Simulation summary

DFT (PBEsol) predicts that a neutral native Sc interstitial in ScYN2 [P4/mmm] (32 atoms per supercell) (remark: doubtful) has a net spin magnetization integrated over the cell of 0.002 Bohr magnetons and a maximum site-projected spin moment of 0.000 Bohr magnetons.

DFT (PBEsol) gives Te at the I position in Ca3PI3 [I4132] (on 1 of 12 sublattice sites) (remark: doubtful: the moment doesn't fit the electron count, so bands are partly filled on this k-mesh) a net spin magnetization integrated over the cell of 0.881 Bohr magnetons and a maximum site-projected spin moment of 0.158 Bohr magnetons.

r2SCAN meta-GGA gives Sn at the Ga position in silver gallium ditelluride (AgGaTe2) [I-42d] (on 1 of 8 sublattice sites) (remark: doubtful) a net spin magnetization integrated over the cell of 0.500 Bohr magnetons and a maximum site-projected spin moment of 0.068 Bohr magnetons.

DFT (PBE) predicts that a neutral vanadium-site vacancy (4-fold site) in TaNbV2O10 [Pm] (28 atoms per supercell) (remark: doubtful) has a net spin magnetization integrated over the cell of 3 Bohr magnetons.

r2SCAN meta-GGA predicts that a neutral In-site vacancy (site 1 of 2) in In2Ga3Sb5 [P1] (30 atoms per supercell) (remark: doubtful: the moment doesn't fit the electron count, so bands are partly filled on this k-mesh) has a net spin magnetization integrated over the cell of 0.775 Bohr magnetons and a maximum site-projected spin moment of 0.092 Bohr magnetons.

revPBE+D3 gives Ge at the P position in β-magnesium diphosphate [C2/m] (25% Ge-doped) a net spin magnetization integrated over the cell of 1 Bohr magnetons and a maximum site-projected spin moment of 0.131 Bohr magnetons.

BLYP gives a neutral C-on-Al antisite defect (4-fold site) in rhombohedral aluminium carbide (biaxial ε_∥ = -1.5% on (0001), 28 atoms/cell) (remark: doubtful: the moment doesn't fit the electron count, so bands are partly filled on this k-mesh) a net spin magnetization integrated over the cell of 0.872 Bohr magnetons and a maximum site-projected spin moment of 0.139 Bohr magnetons.

DFT (PBE) predicts that Ti substituting for In in In2GaAlO6 [P-6m2] (1 in 6) (remark: doubtful: the moment doesn't fit the electron count, so bands are partly filled on this k-mesh) has a net spin magnetization integrated over the cell of 0.686 Bohr magnetons and a maximum site-projected spin moment of 0.562 Bohr magnetons.

RPBE+D3+U gives Bi at the Te position (site 2 of 3) in Be2Zn3Se2Te3 [Cm] (on 1 of 9 sublattice sites) (remark: doubtful: the moment doesn't fit the electron count, so bands are partly filled on this k-mesh) a net spin magnetization integrated over the cell of 0.553 Bohr magnetons and a maximum site-projected spin moment of 0.134 Bohr magnetons.

DFT (PBE) predicts that S substituting for Br in LaSeBr [Pnma] (25% S) has a net spin magnetization integrated over the cell of 0.964 Bohr magnetons and a maximum site-projected spin moment of 0.349 Bohr magnetons.

DFT (PBEsol) gives Hg at the Al position in GaAlN2 [C222] (-1.5% equibiaxial strain in (110) ∥ cubic {100}, replacing 1 in every 8) (remark: doubtful: the moment doesn't fit the electron count, so bands are partly filled on this k-mesh) a net spin magnetization integrated over the cell of 0.728 Bohr magnetons and a maximum site-projected spin moment of 0.082 Bohr magnetons.

optB86b-vdW predicts that a neutral Sc-site vacancy in scandium orthoniobate (ScNbO4) [Pmc21] (24 atoms per supercell) has a net spin magnetization integrated over the cell of 3 Bohr magnetons and a maximum site-projected spin moment of 0.454 Bohr magnetons.

DFT (PBEsol) predicts that a neutral O interstitial in MnS [R-3m] (28-atom cell) (remark: doubtful: the moment doesn't fit the electron count, so bands are partly filled on this k-mesh) has a net spin magnetization integrated over the cell of 1.566 Bohr magnetons and a maximum site-projected spin moment of 3.973 Bohr magnetons.

DFT-LDA gives a neutral Al vacancy (site 3 of 3) in GaAl3O6 [R3] (40-atom cell) a net spin magnetization integrated over the cell of 3 Bohr magnetons and a maximum site-projected spin moment of 0.330 Bohr magnetons.

DFT (PBEsol) predicts that a neutral Se-site vacancy (next to 1 Hf and 2 Zr) in a sheet of Hf2ZrS3Se3 (27 atoms per supercell) (remark: doubtful) has a net spin magnetization integrated over the cell of 0.222 Bohr magnetons and a maximum site-projected spin moment of 0.078 Bohr magnetons.

DFT (PBE) gives N at the O position (next to 3 Na and 1 Te) in Na2TeO [P31m] (11.1% N-doped) (remark: doubtful: the moment doesn't fit the electron count, so bands are partly filled on this k-mesh) a net spin magnetization integrated over the cell of 1.121 Bohr magnetons and a maximum site-projected spin moment of 0.455 Bohr magnetons.

DFT (PBEsol) predicts that Nb at the Ti position (site 2 of 2) in orthorhombic lanthanum dititanate [Cmc21] (on 1 of 8 sublattice sites) (remark: doubtful: the moment doesn't fit the electron count, so bands are partly filled on this k-mesh) has a net spin magnetization integrated over the cell of 0.517 Bohr magnetons and a maximum site-projected spin moment of 0.066 Bohr magnetons.

r²SCAN+D3(BJ)-ATM gives F at the O position in lithium niobite (LiNbO2) [P63/mmc] (on 1 of 16 sublattice sites) (remark: doubtful) a net spin magnetization integrated over the cell of 0.125 Bohr magnetons and a maximum site-projected spin moment of 0.018 Bohr magnetons.

DFT (PBEsol) predicts that Se at the Cl position in CsHClF [Ima2] (on 1 of 8 sublattice sites) has a net spin magnetization integrated over the cell of 1 Bohr magnetons.

DFT (PBE) predicts that a neutral Zr vacancy in HfZrO4 [Cmmm] (24-atom cell) (remark: doubtful) has a net spin magnetization integrated over the cell of 3.997 Bohr magnetons.

optB88-vdW gives a neutral Al-on-As antisite defect (next to 4 Al) in GaAl3As4 [Amm2] (32 atoms per supercell) (remark: doubtful: the moment doesn't fit the electron count, so bands are partly filled on this k-mesh) a net spin magnetization integrated over the cell of 1.307 Bohr magnetons and a maximum site-projected spin moment of 0.098 Bohr magnetons.

revTPSS predicts that a neutral Al-site vacancy in YScAlN3 [P3m1] (24 atoms per supercell) (remark: doubtful: the moment doesn't fit the electron count, so bands are partly filled on this k-mesh) has a net spin magnetization integrated over the cell of 1.292 Bohr magnetons and a maximum site-projected spin moment of 0.185 Bohr magnetons.

rev-vdW-DF2 predicts that Pb at the In position (site 1 of 5) in In5AlAs6 [P3m1] (on 1 of 15 sublattice sites) (remark: doubtful) has a net spin magnetization integrated over the cell of 0.356 Bohr magnetons and a maximum site-projected spin moment of 0.039 Bohr magnetons.

r2SCAN meta-GGA predicts that a neutral native F interstitial in rutile zinc difluoride (24 atoms per supercell) has a net spin magnetization integrated over the cell of 1 Bohr magnetons and a maximum site-projected spin moment of 0.460 Bohr magnetons.

DFT-LDA gives N at the C position (site 4 of 5) in TiSi4C5 [R3m] (20% N-doped) (remark: doubtful) a net spin magnetization integrated over the cell of 0.218 Bohr magnetons and a maximum site-projected spin moment of 0.086 Bohr magnetons.

DFT (PBE) gives the neutral H interstitial in BaCuB2O5 [C2] (27 atoms per supercell) (remark: doubtful) a net spin magnetization integrated over the cell of 2 Bohr magnetons.

DFT (PBEsol) gives H at the O position (next to 3 Mg and 3 Zn) in Mg3ZnO4 [R-3m] (on 1 of 16 sublattice sites) (remark: doubtful) a net spin magnetization integrated over the cell of 0.244 Bohr magnetons and a maximum site-projected spin moment of 0.013 Bohr magnetons.

DFT-LDA predicts that Al substituting for Pb in BaPbZr2O6 [Pmm2] (1 in 4) (remark: doubtful) has a net spin magnetization integrated over the cell of 0.004 Bohr magnetons and a maximum site-projected spin moment of 0.001 Bohr magnetons.

PBEsol+D3(BJ) gives a neutral P vacancy (next to 3 Al and 1 Ga) in GaAl6BP8 [P-42m] (32-atom cell) (remark: doubtful) a net spin magnetization integrated over the cell of 0.376 Bohr magnetons and a maximum site-projected spin moment of 0.057 Bohr magnetons.

DFT (PBEsol) gives a neutral Na-site vacancy in B1 table salt (54 atoms per supercell) a net spin magnetization integrated over the cell of 0.906 Bohr magnetons and a maximum site-projected spin moment of 0.065 Bohr magnetons.

PBE+U gives Cu at the Zn position in MgCdZnO3 [P3m1] (on 1 of 4 sublattice sites) a net spin magnetization integrated over the cell of 1 Bohr magnetons and a maximum site-projected spin moment of 0.682 Bohr magnetons.

DFT (PBE) gives Ir at the Pt position in CoPtNiAl3 [C2/m] (on 1 of 4 sublattice sites) (remark: doubtful) a net spin magnetization integrated over the cell of 2.656 Bohr magnetons.